[vdW-DF2] HfTiNi2Cu2In2 (I-4): density of states within about 0.4 eV of the Fermi energy = 0.599 states/eV per atom
[r2SCAN+rVV10] V5Rh6Ni (Immm), uniaxially strained by -3% along [100], zero transverse strain: density of states within about 0.4 eV of the Fermi energy = 0.900 states/eV per atom